Formula & Space group & Method & Volume [A^3/atom] \\
\hline
monoclinic Co$_2$Ni$_2$GeSi$_3$ & Pm, No. 6 & PET-OMat-S (machine-learned potential) & 12.4 \\